cubic Ti3HgH3 [Pm-3n, cubic] was studied in PBEsol, where its D_calc equals 7.73 g/cm3 and its density of states at the Fermi level equals 0.90 per eV per atom. orthorhombic Li3CuS2 [Ibam, orthorhombic] was studied in PBE, where its D_calc equals 2.53 g/cm3, its energy relative to the most stable decomposition products equals -4 meV per atom and its cohesive energy Ec equals 3.47 eV/atom. When TlMnCl3 (phase not stated) is measured, the density is 4.76 g/cm³ (immersion in toluene). cubic perovskite TlMnCl3 was studied in r2SCAN+U, where its D_calc equals 4.78 g/cm3. monoclinic K2Mn5Cl12 [C2/m, monoclinic] was studied in r2SCAN+U+rVV10, where its D_calc equals 2.84 g/cm3 and its energy relative to the most stable decomposition products equals 25 meV per atom. Within r2SCAN, orthorhombic Mg3OsH6 [Cmc2_1, orthorhombic] is found to have a D_calc of 4.31 g/cm3, an energy relative to the most stable decomposition products of 31 meV per atom and a cohesive energy Ec of 3.06 eV/atom. orthorhombic Li2PtO2 [Immm, orthorhombic] was studied in r2SCAN, where its D_calc equals 7.67 g/cm3, its energy relative to the most stable decomposition products equals 27 meV per atom and its cohesive energy Ec equals 4.37 eV/atom. Within r2SCAN+rVV10, Pb2PtI6 [C2/m] is found to have a D_calc of 6.09 g/cm3, an energy relative to the most stable decomposition products of 91 meV per atom and a cohesive energy Ec of 2.79 eV/atom. Within r2SCAN, Lu12Pd7 [Im-3] is found to have a D_calc of 10.69 g/cm3, a cohesive energy Ec of 4.87 eV/atom and a density of states at the Fermi level of 0.77 per eV per atom. Sc3C2Cl [P-3m1] was studied in r2SCAN, where its D_calc equals 3.58 g/cm3 and its cohesive energy Ec equals 5.97 eV/atom. hexagonal Ta4VN5 [P6_3/mmc, hexagonal] was studied in r2SCAN, where its D_calc equals 13.45 g/cm3, its cohesive energy Ec equals 7.36 eV/atom and its density of states at the Fermi level equals 0.161 per eV per atom. Measurements on MnAl2O4 (Fd-3m) find a density of 4.04 g/cm³ (spinel, X-ray density). galaxite (MnAl2O4) was studied in r2SCAN+U+rVV10, where its D_calc equals 4.18 g/cm3 and its energy relative to the most stable decomposition products equals -27 meV per atom. Within r2SCAN+U, monoclinic CrVCl2F4 [C2/c, monoclinic] is found to have a D_calc of 2.68 g/cm3 and an energy relative to the most stable decomposition products of 32 meV per atom. Experimentally, FeCr2Se4 (C2/m) has a density of 5.71 g/cm³ (monoclinic, NiAs-related, X-ray). monoclinic FeCr2Se4 [C2/m, monoclinic] was studied in r2SCAN, where its D_calc equals 5.76 g/cm3. rhombohedral Y13Rh4Sb9Te4 [R3, rhombohedral] was studied in r2SCAN, where its D_calc equals 6.32 g/cm3, its energy relative to the most stable decomposition products equals 23 meV per atom, its cohesive energy Ec equals 4.91 eV/atom and its density of states at the Fermi level equals 0.13 per eV per atom. In the lab, LiHS (P42/mmc) shows a density of 1.38 g/cm³. Within r2SCAN+rVV10, orthorhombic LiHS [Pmc2_1, orthorhombic] is found to have a D_calc of 1.44 g/cm3 and a cohesive energy Ec of 3.21 eV/atom. cubic Ti6AlGeH2 [Fm-3m, cubic] was studied in r2SCAN, where its D_calc equals 4.88 g/cm3, its energy relative to the most stable decomposition products equals 34 meV per atom, its cohesive energy Ec equals 4.48 eV/atom and its density of states at the Fermi level equals 1.08 per eV per atom.